Li₂Ti₃O₆ (lithium titanium oxide) (Fddd, no. 70)
functional: r2SCAN, from the optical spectrum
plasma energy of the free electrons: 2.83 eV